First-principles data

Q: What does r2SCAN meta-GGA give for S substituting for Se (next to 1 Mg and 3 Sc) in MgYSc4Se8 (space group R3m) (1 in 16)?
A: The density of states within about 0.4 eV of the Fermi energy is 0.529 states/eV per atom.

Q: What does vdW-DF-cx give for Nb2Se (space group No. 12)?
A: The density of states within about 0.4 eV of the Fermi energy is 0.614 states/eV per atom.

Task: estimate the DFT-LDA result for a chlorine dopant on a tellurium site in WC-type ZrTe (site fraction 1/18).
Answer: density of states within about 0.4 eV of the Fermi energy 0.397 states/eV per atom

Task: estimate the MS2 result for a sulfur dopant on a carbon site in Ge2SiC (space group No. 160) (25% S-doped).
Answer: density of states within about 0.4 eV of the Fermi energy 0.170 states/eV per atom

Q: What does HSE06 hybrid DFT give for Al2Ni4TiSc (space group No. 38)?
A: The density of states within about 0.4 eV of the Fermi energy is 0.552 states/eV per atom.

Q: What does HSE06 hybrid DFT give for Sc4SiSe3 (space group No. 139)?
A: The density of states within about 0.4 eV of the Fermi energy is 0.318 states/eV per atom.

Task: estimate the optPBE-vdW result for a neutral Cu vacancy in Hf2CuAs4 (space group P-4m2) (28-atom cell).
Answer: density of states within about 0.4 eV of the Fermi energy 0.246 states/eV per atom

Task: estimate the r2SCAN meta-GGA result for NiMoTi4 (space group No. 123).
Answer: density of states within about 0.4 eV of the Fermi energy 1.338 states/eV per atom

Task: estimate the AM05 result for a cobalt dopant on a nickel site (site 4 of 5) in Zn3Ni12W (space group No. 123) (8.33% Co-doped).
Answer: density of states within about 0.4 eV of the Fermi energy 1.097 states/eV per atom, spin polarization ratio near the Fermi energy -33.49 %, total magnetization of the cell 3.309 μ_B and largest atomic spin magnetic moment 0.565 μ_B

Q: What does r2SCAN meta-GGA give for a gallium dopant on a silicon site in Mo2CeCSi2 (space group No. 123) (site fraction 1/8)?
A: The density of states within about 0.4 eV of the Fermi energy is 1.167 states/eV per atom.

Q: What does HSE06 hybrid DFT give for a neutral palladium monovacancy in Ni3PdCaB (space group No. 191) (36-atom simulation cell)?
A: The density of states within about 0.4 eV of the Fermi energy is 0.294 states/eV per atom.

Q: What does BEEF-vdW give for an antimony dopant on a calcium site in TaCa6O8 (space group No. 225) (16.7% Sb-doped)?
A: The density of states within about 0.4 eV of the Fermi energy is 0.004 states/eV per atom.

Task: estimate the DFT (PBEsol) result for a nickel dopant on a platinum site in Pt4Mo (space group No. 12) (site fraction 1/24).
Answer: density of states within about 0.4 eV of the Fermi energy 0.917 states/eV per atom

Q: What does rSCAN give for Zn2Rh4HfMg (space group No. 123)?
A: The density of states within about 0.4 eV of the Fermi energy is 0.373 states/eV per atom.

Task: estimate the DFT (PBEsol) result for Mo substituting for Si in Ta2Si (space group I4/mcm) (1 in 8).
Answer: density of states within about 0.4 eV of the Fermi energy 0.705 states/eV per atom

Q: What does SOGGA give for Zn substituting for Sn (next to 4 Ag, 2 Cu and 8 Ni) in Ni8AgCu3Sn4 (space group P4/mmm) (1 in 8)?
A: The density of states within about 0.4 eV of the Fermi energy is 0.514 states/eV per atom.